When the second transition state in the aqueous cleavage of the Si-O bond of SiF3-OSn(OH)3 (a cluster model of a silicate of Sn) by HF2⁻ (3 further explicit waters, etchant at 1 mol/L, associative path; at this point: 2 H transfers) is calculated with B3LYP-D4/C-PCM, the Si–O distance to the leaving group is 1.662 Å and the unsigned wavenumber of the imaginary mode is 664 cm⁻¹. We ran HISS + one-dimensional multiphonon theory with HSE06 coupling on Zn on In's site next to interstitial H in bixbyite In2O3 [Ia-3] (on the In site with 6 O neighbours at a mean 2.19 Å, net spin 1 μB at charge +1 and 0 μB at charge 0, in a metastable form at charge 0) (remark: the carrier changes its orbital on the way; the host also self-traps holes; from an extrapolated curve; such values missed their lab check badly, and real capture can be far faster) and found that its σ_p(T = 300 K) for direct multiphonon capture of a hole at a defect of charge 0 is 4e-15 cm². We ran harmonic transition-state theory on RPBE//rev-vdW-DF2 on the splitting of surface-bound CH3CH2OH into surface-bound CH3CH2O and H on the molybdenum (110) surface already carrying 2.3 cyclopentadienyl ligands per square nanometer (A = 1.75 nm²) (remark: the reactant is unbound in this method, so this means little) and found that its log10 k_fwd (s⁻¹) at 200 °C is 11.3, its log10 k_fwd (s⁻¹) at 300 °C is 11.6 and its log10 k_fwd (s⁻¹) at 400 °C is 11.9. When the (S_C–F_i) defect complex in 4H-carborundum (4H polytype, charge -1, on the C site with 4 Si at 1.88 to 1.90 Å, atom: F with 3 Si at 1.88 to 1.93 Å, 5 C at 2.29 to 2.35 Å and 1 S at 2.32 Å, part of the defect) is calculated with HSE06 ΔSCF on r2SCAN geometries (remark: such values missed their lab check, which had only other elements), the F 1s BE shift referenced to the fluorine-on-carbon defect with charge +1 is -2.67 eV. When the gas-phase reaction CuI + HN(CH3)2 → Cu(N(CH3)2) + HI is calculated with collision-limit rate theory on PW6B95-D3(BJ)//ωB97X-D3(BJ) (remark: the same calculation in ωB97M-V missed its lab check on rates; no saddle was found, and the real rate may be far lower; the pair may be trapped as a complex), the upper-bound log₁₀[k_∞(100 °C)/(cm³ molec⁻¹ s⁻¹)] is -36.8, the upper-bound log₁₀[k_∞(200 °C)/(cm³ molec⁻¹ s⁻¹)] is -31.0, the upper-bound log₁₀[k_∞(300 °C)/(cm³ molec⁻¹ s⁻¹)] is -27.2 and the upper-bound log₁₀[k_∞(400 °C)/(cm³ molec⁻¹ s⁻¹)] is -24.5. We ran r2SCAN meta-GGA on zirconium(III) nitride [Fm-3m] (under (001)[100] shear, all other stress components relaxed) and found that its normal strain ε_n across the shear plane at γ = 1.4% is 0.0 %, its normal strain ε_n across the shear plane at γ = 3.5% is 0.0 %, its normal strain ε_n across the shear plane at γ = 7% is 0.1 %, its normal strain ε_n across the shear plane at γ = 10.5% is 0.2 %, its normal strain ε_n across the shear plane at γ = 14% is 0.5 % and its normal strain ε_n across the shear plane at γ = 17.5% is 1.0 %. When Cr on Si's site in Pd2Si [P-62m] (the lowest of the inequivalent sites) is calculated with RPBE on r2SCAN geometries (remark: not checked against measurements), the dissolution energy of Cr with elemental bulk Cr and Si as reference states is 2.13 eV. When the reaction Ge-H* + Hf(NEtMe)4 → Ge-NEtMe* + HfH(NEtMe)3 (ligand's swap with surface hydrogen) on dimerized Ge(100)-(2×1), θ(H) = 1 ML, one H on every dimer atom (surface supercell of 1.28 nm²) is calculated with rev-vdW-DF2//r2SCAN+rVV10 (remark: not checked against measurements; crowded by its periodic images), the activation barrier from the adsorbed state is 0.91 eV, the E_TS relative to separated reactants is 0.15 eV and the barrier for the back reaction of the adsorbed products is 0.15 eV.